Calculated properties

With r2SCAN, we obtain for the (102) surface of HfHO [P-4m2] a surface energy of 1.52 J/m².
With r2SCAN, we obtain for a (010)-oriented surface of Ni₅Zn intermetallic [#59] a surface energy of 1.89 J/m².
With PBEsol, we obtain for the (011) Al₄ZnFeMn₉B₁₀ surface [#38] a surface energy of 2.80 J/m².
Calculations on a (101̄1)-oriented surface of La₄Cu₃In₅ intermetallic [#187] with PBEsol yield a surface energy of 0.95 J/m².
With r2SCAN, we obtain for a (311)-oriented surface of TaFe₂ intermetallic [#227] a surface energy of 2.89 J/m².
With r2SCAN, we obtain for a (102)-oriented surface of magnesium cadmium zinc oxide (MgCdZn₂O₄) [#121] a surface energy of 1.14 J/m².
With r2SCAN, we obtain for a (110)-oriented surface of yttrium iron silicide (YFe₄Si₂) [#58] a surface energy of 1.87 J/m².
Calculations on a (101)-oriented surface of lutetium manganese silicide (LuMnSi) [#62] with r2SCAN yield a surface energy of 1.52 J/m².
With r2SCAN+U, we obtain for the (112̄3) W₂Cr₂ScO₃F₉ surface [#155] (remark: perhaps lowered by a distortion) a surface energy of 0.98 J/m².
With r2SCAN, we obtain for the (11-20) surface of Mn2Fe2Co [R-3m] a surface energy of 1.96 J/m².
With r2SCAN, we obtain for the (20-1) surface of Ti2BC [C2/m] a surface energy of 2.60 J/m².
With r2SCAN, we obtain for the (112) InGe₂As surface [#122] a surface energy of 0.57 J/m².
With r2SCAN+U, we obtain for the (310) Mn₅SiO₁₂ surface [#65] a surface energy of 1.47 J/m².
With r2SCAN, we obtain for the (100) ThBa₂GeO₆ surface [#225] a surface energy of 0.97 J/m².
Calculations on a (001)-oriented surface of vanadium iron zinc silicide (V₂Fe₄ZnSi) [#123] with r2SCAN yield a surface energy of 2.43 J/m².
Calculations on the (001) Rh2O3(II)-type gallium oxide surface with r2SCAN yield a surface energy of 1.45 J/m².
Calculations on the (11-23) surface of Ti2Mn3Al [P63/mmc] (no spin) with PBEsol yield a surface energy of 2.95 J/m².
With r2SCAN+rVV10, we obtain for a (011̄2)-oriented surface of cobalt oxyhydroxide (CoO(OH)) [#160] (no spin) (remark: may be polar) a surface energy of 1.53 J/m².
Calculations on the (221) surface of B2 CoGa [Pm-3m] with r2SCAN yield a surface energy of 1.84 J/m².
With r2SCAN+rVV10, we obtain for a (211)-oriented surface of sodium cadmium oxide (Na₄CdO₃) [#2] a surface energy of 0.57 J/m².
With r2SCAN, we obtain for the (213) scheelite-type yttrium orthovanadate surface a surface energy of 1.07 J/m².
With r2SCAN, we obtain for the (110) TeSeO₄ surface [#46] a surface energy of 0.37 J/m².
Calculations on a (111)-oriented surface of Sc₃Ni₈Zn₃Al₂ intermetallic [#221] (no spin) with r2SCAN yield a surface energy of 1.85 J/m².
With r2SCAN, we obtain for a (201)-oriented surface of Mn₂RhIr intermetallic [#65] a surface energy of 2.48 J/m².